Simulation summary

crystal & symmetry & case & functional & remark & result \\
\hline
ZrTeSe & - & freestanding sheet & MACE-MPA-0 (machine-learned potential) & - & mixing enthalpy ΔH$_{mix}$ with respect to ZrSe$_2$ and ZrTe$_2$ in the same 2D structure 14.42 meV per atom \\
cubic Na$_3$CaYSe$_4$ & P$\bar{4}$3m, No. 215 & neutral Ca$_{Na}$, 36-atom cell, μ$_i$ = μ$_i$(pure element) & r²SCAN & - & E$_f$ 0.33 eV \\
monoclinic CaCdF$_4$(100) surface & C2/m, No. 12 & thickness t = 18.7 Å & GGA-PBEsol & - & VBM depth below vacuum 8.06 eV \\
PbSnS2 & Amm2 & neutral Pb-on-S antisite (5-fold site), 24-atom cell, from the pure elements & r²SCAN & - & E$_f$ 2.82 eV \\
tetragonal Al$_4$AsP$_3$O$_{16}$ & I$\bar{4}$, No. 82 & - & GGA-PBEsol & - & formation enthalpy -2.45 eV per atom \\
cubic Zr$_4$C$_3$N & Pm$\bar{3}$m, No. 221 & F$_{C}$, on 1 of 12 sublattice sites & SevenNet-l3i5 (machine-learned potential) & - & substitution energy E$_{sub}$ -2.95 eV \\
orthorhombic ordered Si$_{0.5}$Sn$_{0.25}$Ge$_{0.25}$O$_2$ & Cmm2, No. 35 & neutral V$_{Si}$ (site 1 of 2), 24-atom supercell & HSE03 & - & theoretical largest spacing between adjacent energy levels near the Fermi level 2.753 eV; theoretical energy gap between occupied and unoccupied states 0.052 eV; total spin moment m$_s$ of the cell 4 μ_B; largest local magnetic moment (spin contribution) 0.563 μ_B \\
trigonal Hf$_2$TiC$_3$(10$\bar{1}$0) surface & P$\bar{3}$m1, No. 164 & thickness t = 11.1 Å & DFT-LDA & doubtful: it includes the strain energy of another functional's geometry & surface energy σ 4.20 J/m2 \\